Simulation summary

| Formula | Symmetry | System | Theory | Result |
|---|---|---|---|---|
| Sc3CuSi2 | Pnma | - | r²SCAN | formation energy -0.70 eV per atom |
| Ag2GeTeS2 | #44 | - | r²SCAN | G-modulus 14 GPa; elastic modulus 38 GPa |
| Pd8InSb2 | C2/m | (51-1) surface | r²SCAN | surface formation energy 1.12 J/m2 |
| Mg2Ta3WN6 | P63/mcm | - | r²SCAN | maximum local magnetic moment 0.52 μB; μ_0M_s 0.10 T; absolute DOS spin polarization at E_F 88 %; energetic preference for ferromagnetism over the lowest-lying alternative ordering 25 meV per magnetic atom |
| Sc6FeAs2 | #189 | - | r²SCAN | volume 20.0 Å³/atom |
| sodium yttrium pyrophosphate (NaYP2O7) | #11 | - | DD-RSH-CAM with spin-orbit coupling | calculated E_gap 9.71 eV |
| Sr3B2S6 | C2/c | - | r²SCAN | bulk modulus B 39 GPa |
| LuAM (Lu4Al2O9) | #14 | He_i | r²SCAN | single-atom helium binding energy in the host -0.70 eV; volume change on inserting one He atom 3.2 Å3; net spin moment change of the simulation cell after inserting one helium atom 0.00 μB |